First-principles data

1. Ba$_2$CrMnO$_6$ in No. 164, +2% biaxial strain parallel to (0001): PW91 density of states within about 0.2 eV of the Fermi level 0.494 states/eV per atom, spin polarisation near the Fermi level 78.93 %, largest spin moment on one atom 2.178 μB
2. moschelite (HgI), ε_[100] = +0.75%, uniaxial: DFT-LDA mean electron mass 0.15 m_e
3. MnFe2 in P-3m1, +0.75% biaxial strain in the (10-10) plane: DFT (PBE) density of states within about 0.2 eV of the Fermi level 1.213 states/eV per atom, mean Fermi velocity 2.754 10⁵ m/s, spin polarisation near the Fermi level 53.10 %, largest spin moment on one atom 2.108 μB, energy relative to the unstrained cell 1.484 meV/atom, mean in-plane stress, positive in tension 2.904 GPa
4. ordered W$_{0.5}$Mo$_{0.5}$N in No. 38: PET-OMAD-S (machine-learned potential) volume 10.0 Å³/atom